Simulation summary

Al₃Ni₂CoRu₂ (112̄0) (R3m), film 4.1 angstroms in thickness by DFT (r2SCAN) → total magnetic moment per atom 0.48 Bohr magnetons per atom
Pt₅Co₃ (110) (P4/mmm), film 7.6 angstroms in thickness by BEEF-vdW → total magnetic moment per atom 0.97 Bohr magnetons per atom